Computed values

With r²SCAN+rVV10 with HSE06 band edges, we obtain for monoclinic ZrS$_{3}$(001) with a cubic CdS(110) overlayer a VBO (CdS relative to ZrS$_{3}$) of 0.19 eV and a CBO (CdS relative to ZrS$_{3}$) of 0.34 eV.